When Sc2YN3 [I4/mmm, no. 139] is calculated with r2SCAN meta-GGA (remark: doubtful: two programs disagree under PBEsol), the lowest optical phonon at the zone centre (negative if imaginary) is 119.9 cm⁻¹.

We ran r2SCAN meta-GGA on NbLiSe3 [R-3c, no. 167] and found that its energy of formation is -0.9 eV per atom.

We ran PET-OMAD-S (machine-learned potential) on WS3 [P4/nmm, no. 129] (remark: doubtful: it relaxed to a cell whose proportions differ from the given one's by over 8%) and found that its elastic constant C44 is 0.97 GPa and its Poisson's ratio (Hill average) is 0.279.

We ran DFT (PBE) on B2NAs [R3m] and found that its density of states within about 0.2 eV of the Fermi level is 0.039 states/eV per atom.

When Li2ZnO2 [P21/c] is calculated with DFT (PBE), the mean distance from the Li site to its first shell of neighbours is 2.021 Å.

We ran DFT (PBEsol) on CSi7 [Pm, no. 6] and found that its density of states within about 0.2 eV of the Fermi level is 0.089 states/eV per atom.

When NbHf5C6 [C2/m, no. 12] is calculated with DFT (PBEsol) (remark: doubtful: it includes the strain energy of another functional's geometry), the energy of formation is -1.0 eV per atom.

When SnCa3S [Pm-3m, no. 221] is calculated with AM05, the energy of formation is -1.2 eV per atom.

We ran DFT (PBE) on Al4P3Sb [Amm2, no. 38] and found that its energy of formation is -0.4 eV per atom.

We ran GFN1-xTB (tight binding) on ZrSi5N8 [I-4] and found that its mean electron mass is 4.13 electron masses.

When a sheet of GaS (+3% biaxial strain in its plane) is calculated with DFT (PBEsol), the lowest optical phonon at the zone centre (negative if imaginary) is 73.90 cm⁻¹.

When Pb5SSe4 [Immm, no. 71] (+2.4% uniaxial strain along [001]) is calculated with mBJ, the mean electron mass is 0.20 electron masses.

When Zn5Ni4Pt [C2/m, no. 12] (+1.5% uniaxial strain along [100]) is calculated with DFT (PBEsol), the longest distance from Ni to its first shell of neighbours is 2.720 Å and the mean transverse strain is -0.564 %.

We ran DFT (PBE) on V6Al16Pb7 [Fm-3m] and found that its energy of formation is 0.4 eV per atom.

We ran DFT (PBEsol) on NiPtFe2 [Pmmm, no. 47] and found that its energy of formation is -0.1 eV per atom.

When Au4LaRbO8 [I-4, no. 82] is calculated with DFT (PBEsol), the energy of formation is -1.1 eV per atom.

We ran MACE-MPA-0 (machine-learned potential) on IrCo2Ni [P3m1] (remark: without LO-TO splitting) and found that its top optical phonon is 239 cm⁻¹.

We ran DFT (PBE) on HgCdSeTe [P3m1, no. 156] and found that its lowest optical phonon at the zone centre (negative if imaginary) is 23.48 cm⁻¹.

We ran SevenNet-0 (machine-learned potential) on Sc2YLaO6 [P4/mmm, no. 123] and found that its volume is 13 Å³ per atom.

When AlGaPSb [Pmm2, no. 25] is calculated with DFT (PBE) (remark: doubtful: the gap is so narrow that the bands may be inverted), the hole mass (harmonic mean over directions) is 0.125 m_e.

When ZnSn4Se5 [I4/mmm, no. 139] is calculated with DFT (PBEsol), the energy of formation is -0.4 eV per atom.

We ran PBEsol+D3(BJ) on Mg5ZnO6 [Cmmm] (at 12 GPa) and found that its mean electron mass is 0.34 electron masses.

We ran rev-vdW-DF2 on GeSnBr2I2 [R3m, no. 160] (+2.4% uniaxial strain along [1-100]) and found that its lattice constant a is 4.325 Å, its lattice constant c is 39.59 Å, its density is 4.771 g/cm³, its mean distance to the nearest neighbour is 2.987 Å, its shortest distance from I to its first shell of neighbours is 3.010 Å and its longest distance from I to its first shell of neighbours is 3.176 Å.

We ran DFT (PBEsol) on Al5In2Sb7 [I-4m2, no. 119] and found that its mean electron mass is 0.06 electron masses.

When Cu7Ag2NiPt2 [Pmmm, no. 47] (at 8 GPa) is calculated with MACE-MPA-0 (machine-learned potential), the volume is 13 Å³ per atom.

When Zn2HgCd3Se6 [P3m1, no. 156] is calculated with PET-MAD-S 1.6 (machine-learned potential), the volume is 27 Å³ per atom.

We ran PET-MAD-S 1.6 (machine-learned potential) on SnSiGe2 [Pm, no. 6] (Pm order with 44% unlike pairs) and found that its volume is 25 Å³ per atom.

When GdN [Fm-3m] (+1% biaxial strain in the (110) plane) is calculated with DFT (PBE) (remark: without LO-TO splitting), the top optical phonon is 130 cm⁻¹.

When PbBr2 [Cmce] is calculated with DFT-LDA (remark: without LO-TO splitting), the top optical phonon is 155 cm⁻¹.

We ran r2SCAN meta-GGA on defect chalcopyrite Ga2HgSe4 [I-4, no. 82] (-2% biaxial strain in the (110) plane) and found that its volume is 25 Å³ per atom.

When trigonal Te (+0.8% uniaxial strain along [11-20]) is calculated with r2SCAN meta-GGA (remark: doubtful: the gap is so narrow that the bands may be crossed or inverted), the calculated band gap is 0.1 eV. Experimentally, unstrained Te (P3121) has a band gap of 0.32 eV (298 K).

We ran vdW-DF-cx on RePtS4 [P2/m, no. 10] and found that its energy of formation is -0.4 eV per atom.